Simulation summary

α-cristobalite SiO2(101) with 4.9 single silanols per nm², band of the Si-O stretch of O bonded to Mo and Si (one mode per cell) at the reacting site after the step O-H* + Mo(NtBu)2(NMe2)2 → O-Mo(NtBu)2(NMe2)* + HNMe2, 1.6 nm² cell | GGA-PBEsol (remark: the product may have lower forms) | mean length of the stretching bonds 1.607 Å